Calculated properties

Calculations on C4N5S3 [P-1] (at 6 GPa) with r2SCAN+D3(BJ) yield a DOS within ~0.4 eV of EF of 0.136 states/eV per atom.
With rVV10, we obtain for NbReSTe₃ [P3m1, #156] a formation energy from the elements of -0.17 eV atom⁻¹.
Calculations on Sb₂Te₃ [R-3m, #166] with HSE12s (remark: doubtful) yield a DOS within ~0.2 eV of EF of 0.222 states/eV per atom.
With MACE-MPA-0 (machine-learned potential), we obtain for Ba₂SrRuO₆ [I4/m, #87] an atomic volume of 16.1 Å³ per atom.
With PBEsol+DMFT, we obtain for FeIrPtGa [F-43m] (on the lattice of FeIrNiGa) a largest lasting magnetic moment of any d shell in the paramagnetic regime of 2.725 μB and a largest equal-time local magnetic moment of any d shell of 2.879 μB.
Calculations on TaNb₃Pt₂Si₄ [Cm, #8] with PET-OMat-S (machine-learned potential) yield a bulk modulus B0 of 203 GPa.
Calculations on VFe₆Ni₇ [P4/mmm, #123] with PET-OMat-S (machine-learned potential) yield a formation energy from the elements of -0.07 eV atom⁻¹.
With mBEEF, we obtain for TiRh₂Al₅ [Cm, #8] a DOS within ~0.2 eV of EF of 0.478 states/eV per atom.
With r²SCAN, we obtain for Mo₄CrSi₃ [I4/mcm, #140] (biaxially strained by +1% in the (100) plane, cell otherwise fixed) an average distance from each atom to its closest neighbor of 2.500 Å, a shortest Cr–neighbor distance in the first coordination shell of 2.410 Å and a maximum first-shell bond length around chromium of 2.478 Å.
With HISS, we obtain for La₃Au₂ [P4/mbm, #127] an atomic volume of 29.9 Å³ per atom.
Calculations on MgAg₂SnTe₃Se [Amm2, #38] (Cm site ordering, fraction of unlike pairs = 42%) with LMBJ yield a calculated bandgap of 0.38 eV.
With r²SCAN, we obtain for La₆Co₂Mn [P-31m, #162] a bulk modulus B0 of 25 GPa.
Calculations on Ru₂Mn [P-3m1, #164] (lattice parameters set to Fe₂Mn values) with PBEsol+DMFT yield a largest lasting magnetic moment of any d shell in the paramagnetic regime of 1.493 μB, a largest equal-time local magnetic moment of any d shell of 2.375 μB and a quasi-particle mass in units of the bare band mass of 2.573.
With LDA, we obtain for Hf₂PtSi₂ [C2/m, #12] (lattice parameters set to Hf₂NiSi₂ values) a DOS within ~0.2 eV of EF of 0.469 states/eV per atom.
Calculations on ScPtCuAl [F-43m, #216] with r²SCAN yield a bulk modulus B0 of 145 GPa.
With vdW-DF-cx, we obtain for Hf₂Rh₆C [Fm-3m, #225] a DOS within ~0.2 eV of EF of 0.658 states/eV per atom.